Computed values

Task: estimate the LDA result for the point defect Cu(Al)^{0} (9-fold site) in PtCu2Al2 in P3m1 (30-atom cell, from the pure elements) (remark: doubtful: it includes the strain energy of another functional's geometry).
Answer: defect formation energy 1.46 eV

Q: What does r2SCAN+D3(BJ) give for the point defect Br(Cl) in BaBi4O6Cl2 in I4/mmm (1 in 4)?
A: The lattice constant a is 3.943 Å, the lattice constant c is 31.73 Å, the mean distance from the doped site to its 21 nearest neighbours is 3.658 Å and the change in volume per atom is 1.241 %.

Q: What does MS-PBEl give for Sc4Co2Cu in R-3m?
A: The density of states within about 0.2 eV of the Fermi level is 0.648 states/eV per atom.

Q: What does GW (G0W0 from PBEsol) give for the point defect Pt(Si) in sinoite (Si2N2O) (1 in 16)?
A: The computed gap between filled and empty levels is 2.286 eV.

Task: estimate the r2SCAN result for Rb4Sn2Te9I in Cm (middle pair).
Answer: computed widest gap near the Fermi level 0.476 eV and computed gap between filled and empty levels 0.476 eV

Q: What does HSE06 give for a thin film exposing the (100) face of CuZn2Al (about 9 Å thick (on the ordered crystal's own axes), with In for the outermost Al)?
A: The density of states within about 0.2 eV of the Fermi level is 0.200 states/eV per atom.

Q: What does LDA give for the point defect Ca(Ti)^{0} in CaTiO3 in R-3 (40-atom cell, from the pure elements) (remark: doubtful: it includes the strain energy of another functional's geometry)?
A: The defect formation energy is 6.47 eV.

Task: estimate the HSE06 result for a (10-10)-oriented La3AuAl3Si2 surface in P-62m (18.7 Å film).
Answer: work function 2.37 eV